First-principles data

## AsGa, W_i, charge +2, spin 1, about C3v symmetry, nucleus: As with 4 Ga at 2.46 to 2.55 Å and 1 W at 2.85 Å, 2.85 Å from the atom with the most spin, mean of 3 alike
r2SCAN on HSE06 geometries results
remark: the isotropic part lacks core polarization; in a test radical the isotropic part was over 25% off the all-electron value
isotropic ⁷⁵As hyperfine coupling a: 1.11 MHz
axial ⁷⁵As hyperfine coupling b (A∥ = a + 2b): 6.79 MHz